Calculated properties

We ran r2SCAN+rVV10 on CuAu(101) on MoSi2(101) (molybdenum disilicide structure) and found that its work of interfacial separation per unit area is 2.92 J/m2, its work of adhesion W_ad (at most 2γ_metal) is 2.81 J/m2, its contact angle is 0 ° and its vertical distance across the interface is 1.82 angstrom.
We ran r2SCAN+rVV10 with HSE06 band edges on P-3m1 Sb2Te(0001) on P21/c Bi2O3(010) (remark: this method failed a lab check: a barrier's change between two metals on one substrate) and found that its Φ_Bp is 2.35 eV.
When a Pb3Fe gate electrode on a-HfO2 is calculated with r²SCAN (remark: a learned potential made the glass; this method failed a lab check: effective work function on HfO₂), the effective workfunction Φ_eff is 4.191 eV.
When LaH2 in contact with β-Ga2O3(100) is calculated with r²SCAN, the interface energy E_int is -3.44 J/m2.
When the InSb0.875As0.125/Al0.0625In0.9375Sb heterojunction, coherently strained to (001)-oriented InSb is calculated with HSE06+SOC (remark: a layer has next to no gap), the conduction-band offset (Al0.0625In0.9375Sb minus InSb0.875As0.125) is 0.247 eV, the valence-band offset (InSb0.875As0.125 minus Al0.0625In0.9375Sb) is 0.009 eV, the theoretical energy gap of InSb0.875As0.125 is -0.097 eV and the theoretical energy gap of Al0.0625In0.9375Sb is 0.160 eV.
We ran r2SCAN+rVV10 on Cmcm TiSi2(010) on P63mc InN(10-10) and found that its minimum atom–atom distance between film and substrate is 1.92 angstrom and its interface dipole is -0.77 eV.
When GaTe on Mo0.75W0.25S2 is calculated with r2SCAN+rVV10 with HSE06 band edges, the conduction-band offset (GaTe minus Mo0.75W0.25S2) is 0.542 eV.
When TiIr3 in contact with ZnS(110) is calculated with r2SCAN with HSE06 band edges (remark: this method failed its lab check), the Φ_Bn is 1.45 eV and the Φ_Bp is 1.91 eV.
We ran HSE06+SOC on the Ga0.4375Al0.5625As/Al0.9375Ga0.0625As0.6875P0.3125 heterojunction, coherently strained to (001)-oriented Al0.75Ga0.25As and found that its conduction-band offset (Al0.9375Ga0.0625As0.6875P0.3125 minus Ga0.4375Al0.5625As) is -0.354 eV, its valence-band offset (Ga0.4375Al0.5625As minus Al0.9375Ga0.0625As0.6875P0.3125) is 0.308 eV, its theoretical energy gap of Ga0.4375Al0.5625As is 1.952 eV and its theoretical energy gap of Al0.9375Ga0.0625As0.6875P0.3125 is 1.907 eV.
We ran r²SCAN on Tl in an hcp Co matrix (T = 400 K) and found that its ΔG_seg (bulk → GB) is -0.598 eV, its grain boundary segregation energy for the lowest-energy site is -0.724 eV and its excess volume per solute atom is 11.521 Å³.
We ran r2SCAN with HSE06 band edges on a largely disordered BePd gate electrode on a-ZrO2, with 4.5 O/nm² at the interface (remark: a learned potential made the glass; doubtful) and found that its Φ_Bp is 3.858 eV.
We ran r2SCAN+rVV10 with HSE06 band edges on the single-layer SnSe/IrTe2 interface (remark: this method failed a lab check: a barrier's change between two contacts, against spectra) and found that its Φ_Bn is 1.29 eV and its Φ_Bp is 0.255 eV.
When WSi2(001) deposited on ZrN(100) is calculated with r2SCAN+rVV10, the interface separation energy is 3.15 J/m2, the minimum atom–atom distance between film and substrate is 1.83 angstrom and the Φ(WSi2) − Φ(ZrN) is 2.38 eV.
When BaAgP(0001) deposited on AgScSe2(0001) is calculated with r2SCAN+rVV10 with HSE06 band edges, the valence-band offset (BaAgP minus AgScSe2) is 0.97 eV and the conduction-band offset (BaAgP minus AgScSe2) is 0.35 eV.
We ran HSE06 on interfacial antimony impurity on silicon lattice sites, IrSi(001) on Si(111) (1.3 × 10¹⁴ atoms per square centimeter) (remark: an idealized interface; the same calculation in r2SCAN failed its lab check) and found that its barrier height for electrons (Φ_B,n) is 0.30 eV and its Schottky barrier height for holes is 0.85 eV.
When Cmcm Fe3Al2Si4(010) on Pnma Sr3GeO(100) is calculated with r2SCAN+rVV10 (remark: this method failed a lab check: work of separation), the interface separation energy is 1.41 J/m2.
When fcc Co(111) deposited on CuAl2(110) is calculated with r2SCAN+rVV10, the interface separation energy is 3.76 J/m2, the minimum atom–atom distance between film and substrate is 2.42 angstrom and the Φ(Co) − Φ(CuAl2) is 0.79 eV.
When Ru(10-11) deposited on Mo3B2(110) is calculated with r2SCAN+rVV10, the interface separation energy is 6.22 J/m2, the minimum atom–atom distance between film and substrate is 2.47 angstrom and the Φ(Ru) − Φ(Mo3B2) is 0.12 eV.
When FeNi3(110) deposited on InGaAs2(112) [zincblende (110)] is calculated with r2SCAN+rVV10, the minimum atom–atom distance between film and substrate is 2.34 angstrom and the interface dipole is 0.19 eV.
We ran r2SCAN+rVV10 with HSE06 band edges on Ta2O5(100) deposited on ScAl3N4(010) [wurtzite (11-20)] and found that its valence-band offset (Ta2O5 minus ScAl3N4) is -0.66 eV and its conduction-band offset (Ta2O5 minus ScAl3N4) is -1.01 eV.
We ran r²SCAN on O as an interstitial at the interface of TiSi(010) on Si(110) (1.59×10¹⁴ per cm²) (remark: a nearly equal site gives another shift; the contact is strongly strained; an idealized interface; this method failed its lab check) and found that its solute segregation energy ΔE_seg referenced to a bulk-like site in Si is -0.38 eV, its E(solute at interface) − E(solute in bulk TiSi) is -1.69 eV and its E(impurity in TiSi) − E(impurity in Si) is 1.31 eV.
We ran r2SCAN+rVV10 on MgAl2O4(100) deposited on Pd(100) (remark: an idealized interface; this method failed its lab check) and found that its relaxed-ion inverse interface capacitance is -1.4 m²/F and its EOT increase with ions allowed to relax is -0.5 angstrom.
When ZrRh3 in contact with BAs(001) is calculated with r²SCAN, the interface energy E_int is 0.40 J/m2.
When YCu2 in contact with GaN(10-10) is calculated with r²SCAN, the interface energy E_int is 0.11 J/m2.
When V in contact with CdTe(110) is calculated with r2SCAN with HSE06 band edges (remark: this method failed a lab check: a barrier's change between two contacts on one III–V crystal; this method failed a lab check: a barrier's change between two nitrides or other such compounds on Si or Ge), the Φ_Bn is -0.15 eV and the Φ_Bp is 1.39 eV. In experiments on V on CdTe, the Schottky barrier for holes is 1.07 eV.
We ran a dielectric-dependent hybrid+SOC on β-Al0.75Ga1.25O3/β-Al0.25Ga1.75O3 on β-Ga2O3(010) and found that its conduction-band offset (β-Al0.25Ga1.75O3 minus β-Al0.75Ga1.25O3) is -0.523 eV, its theoretical energy gap of β-Al0.75Ga1.25O3 is 5.781 eV and its theoretical energy gap of β-Al0.25Ga1.75O3 is 5.240 eV.
When ErSb(100) deposited on LuRh2(110) is calculated with r2SCAN+rVV10, the interface separation energy is 2.52 J/m2, the minimum atom–atom distance between film and substrate is 2.48 angstrom and the Φ(ErSb) − Φ(LuRh2) is -0.27 eV.
We ran r2SCAN+rVV10 with HSE06 band edges on I4/m Ga2Te5(101) on Fm-3m Ar(111) and found that its valence-band offset (Ga2Te5 minus Ar) is 5.60 eV and its conduction-band offset (Ga2Te5 minus Ar) is -3.31 eV.
We ran r2SCAN+rVV10 on a film of Pt3Sn(111) on Li2CO3(001) (zabuyelite structure) (remark: this method failed a lab check: a work of adhesion's change between two substrates) and found that its work of interfacial separation per unit area is 0.50 J/m2, its work of adhesion W_ad (at most 2γ_metal) is 0.50 J/m2 and its contact angle is 135 °.
When a film of Ir(111) on TeO2(101) (paratellurite structure) is calculated with r2SCAN+rVV10 with HSE06 band edges, the Φ_Bn is 2.14 eV.
When Er5Ga3 in contact with 4H-SiC(0001) is calculated with r2SCAN with HSE06 band edges (remark: this method failed its lab check; 4f levels left out), the Φ_Bn is 0.94 eV and the Φ_Bp is 2.19 eV.
We ran r2SCAN+rVV10 on K2HgO2(001) deposited on RbH(100) and found that its interface separation energy is 0.19 J/m2, its minimum atom–atom distance between film and substrate is 2.75 angstrom and its interface dipole is -0.51 eV.